{"compound": "ZnPt₃O₆ (zinc platinum oxide)", "space_group": "Cmmm, no. 65", "method": "DFT (r2SCAN)", "rigidity modulus [GPa]": 68, "modulus of elasticity in tension [GPa]": 186}